L21 TmAg2In was studied in DFT (PBE), where its E_f equals -0.4 eV per atom.

SiOCl2 (P-1) was studied in r2SCAN+D4, where its volume per atom equals 24 A^3/atom.

Within r2SCAN meta-GGA, Ba2FeOsO6 (#225) is found to have an E_f of -2.2 eV per atom.

Within HSEsol, Cs2BiInCl6 (Fm-3m) is found to have a magnetic moment per atom of 0.0 Bohr magnetons per atom.